Computed values

Te₂Se [P6₃mc, #186], +2% uniaxial deformation along [1-100]
functional: LDA
lowest optical phonon at the zone centre (negative if imaginary): 28.00 cm⁻¹

TiCuAg [I4mm]
functional: HSE06
lowest optical phonon at the zone centre (negative if imaginary): 167.2 cm⁻¹

SrGeBr₆ [Fm-3m, #225]
functional: HSE06
lowest optical phonon at the zone centre (negative if imaginary): -36.41 cm⁻¹

Mg-Pt-Pd compound Mg₂PtPd [P4/mmm, #123]
functional: HSE12s
lowest optical phonon at the zone centre (negative if imaginary): 91.19 cm⁻¹

Zn-Ag compound Zn₅Ag [P4/mmm, #123]
functional: HISS
lowest optical phonon at the zone centre (negative if imaginary): 59.97 cm⁻¹

lithium iron chloride (LiFeCl₄) [I-4, #82]
functional: PET-OMat-S (machine-learned potential)
remark: doubtful: it relaxed to a cell whose proportions differ from the given one's by over 8%
lowest optical phonon at the zone centre (negative if imaginary): 48.92 cm⁻¹

Ru-Pb compound RuPb₂ [I4/mcm, #140], external pressure of 1.5 GPa
functional: PET-MAD-S 1.6 (machine-learned potential)
lowest optical phonon at the zone centre (negative if imaginary): 54.49 cm⁻¹

zinc titanium oxide (Zn₂TiO₄) [Imma, #74]
functional: HSE06
lowest optical phonon at the zone centre (negative if imaginary): -27.83 cm⁻¹